Computed values

[RPBE] interstitial F at the (211) twin boundary in θ-CuAl2, number of solute atoms per unit GB area = 1.36 nm⁻² (remark: not checked against measurements; may include another fault beside the boundary): segregation energy from the same sort of site in bulk CuAl2 (negative if bound) at the most stable site = -0.38 eV
[PBE0-D3(BJ)] gaseous MnCp(CO)2(PEt3): smallest Mn-C interatomic distance, central atom to ligand = 1.754 Å, max. Mn-C bond length (central atom to ligand) = 2.137 Å, Mn-P bond length (central atom to ligand) = 2.199 Å, q(Mn) of the central atom, IAO = 0.46 e, net Bader charge on the Mn center = 0.82 e
[r²SCAN on PBEsol geometries] W (Im-3m), randomly placed Si atoms on W sites, 6.0 per 100 lattice sites: g(E_F), electronic density of states per atom at the Fermi level = 0.37 states/(eV atom)
[r²SCAN on r²SCAN+rVV10 geometries] silanol-terminated SiO2 (α-cristobalite, (101) face) with 4.9 single ≡Si–OH sites per nm², O atom (in C7H19HfN2O; bonded to C and Hf; accepting an H bond from O) of the adsorbed product of the step O-Hf(NEtMe)3* + MeOH → O-Hf(NEtMe)2(OMe)* + HNEtMe (earlier: Hf(NEtMe)4 binds at O-H and loses NEtMe as HNEtMe), surface concentration Γ = 0.61 nm⁻² (remark: the product may have lower forms): ground-state QTAIM charge of O = -1.23 e, atoms-in-molecules (AIM) charge on O with the core vacancy present and its charge counted = -0.71 e, ΔN_Bader of the adsorbate (core-hole state minus ground state, overestimates charge transfer) = 0.13
[HSE06 on r²SCAN+rVV10 geometries] La-doped tetragonal (P42/nmc) Hf0.5Zr0.5O2 with La on 12.5% of cation sites and compensating vacancies on 3.12% of O sites, 0 GPa, Hf14Zr14La4O62 quasirandom supercell, single configuration (remark: not checked against measurements; the tetragonal cell is distorted, and is tetragonal only on average): computed band gap (counting any defect levels) = 5.52 eV
[LDA] Si-alloyed polar Pca2₁ HfO2 with Si on 3.12% of cation sites, σ = 0, Hf31SiO64 SQS (one configuration), homogeneous P reversal through Pbcm, O anions traversing the metal planes (remark: not checked against measurements): barrier height for polarization switching = 170.1 meV per formula unit, ΔE(reversed − initial), same dopant site occupancy = 0.1 meV per formula unit, P_s along c (ΔP/2) = 72.1 μC cm⁻²
[GGA-PBEsol] CuInP2S6-type monolayer of CuInP2Se6 in its polar form, the polar form is taken with its dipole pointing up, in an applied vertical field D/ε0, positive upward, atoms held fixed, steps are vacuum above minus below, without the applied field's own drop (remark: not checked against measurements): potential step ΔV under a vertical field of -2 V/nm = -796.4 mV, potential step ΔV under a vertical field of -1 V/nm = -240.1 mV, potential step ΔV under a vertical field of -0.4 V/nm = 93.7 mV, potential step ΔV under a vertical field of 0 V/nm = 316.1 mV, potential step ΔV under a vertical field of 0.4 V/nm = 538.6 mV, potential step ΔV under a vertical field of 1 V/nm = 872.3 mV
[r²SCAN] low-density non-crystalline InGaZnO4 (mass density 4.75 g/cm³), O atom (bonded to 2 Ga and 1 Zn; 3.28 Å from the defect) at interstitial H (charge +1; as a hydroxyl; nearest metals Zn at 2.4 Å, Ga at 2.5 Å, Zn at 2.7 Å, Zn at 3.3 Å and Zn at 3.3 Å) (remark: such values missed their lab check; a learned potential made the glass; includes a lasting rearrangement of the glass; the sign means little, as η is near 1): ¹⁷O quadrupole coupling C_Q (eQV_zz/h) = -4.96 MHz, electric field gradient asymmetry parameter = 0.93
[LDA] zinc- and molybdenum-codoped wurtzite AlN, with 6.25% and 2.08% of cation sites occupied, respectively, 0 GPa, Al44Zn3MoN48 quasirandom supercell, single configuration: static dielectric tensor component ε_11 = ε_22 at constant strain (3 ∥ c) = 8.74, ε_33^S (static) = 10.93
[LAK on r²SCAN geometries] a-GaZnO (Ga:Zn = 1:5), Zn atom (bonded to 4 O; 3.96 Å from the defect) at interstitial H (charge +1; as a hydroxyl; nearest metals Zn at 2.4 Å, Zn at 2.5 Å, Zn at 2.5 Å, Zn at 2.6 Å and Zn at 2.6 Å) (remark: such values missed their lab check; a learned potential made the glass): ⁶⁷Zn quadrupole coupling constant (C_Q) = 24.4 MHz
[r²SCAN + SOC] BaPtSi3 (I4mm), r2SCAN structure: ρλ along the a axis at constant λ = 15.7 ×10⁻¹⁶ Ω m², ρ₀λ product along c (constant mean free path approximation) = 22.9 ×10⁻¹⁶ Ω m², ρλ product (constant mean free path, from the direction-averaged conductivity) = 17.6 ×10⁻¹⁶ Ω m²
[ωB97M-V//ωB97X-D3(BJ)] gaseous Hf(NH3), name: amminehafnium: lowest-energy spin multiplicity = 3